| formula | space group | method | V/N [A^3/atom] |
|---|---|---|---|
| FeRuScTa | F-43m | PET-OMat-S (machine-learned potential) | 15.3 |